{"compound": "a-InGaZnO4 (cooling rate 270 K/ps)", "system": "In atom (bonded to 5 O; 2.67 Å from the defect) at an O vacancy holding one H (charge +1; as H on metal; the missing O was bonded to 2 In and 1 Ga; nearest metals Ga at 1.5 Å, In at 2.2 Å, In at 2.7 Å, Ga at 3.5 Å and Ga at 3.6 Å)", "method": "r2SCAN meta-GGA", "remark": "such values missed their lab check, which had only other elements; a learned potential made the glass", "QCC C_Q for In-115 [MHz]": 172, "quadrupole asymmetry parameter η": 0.81}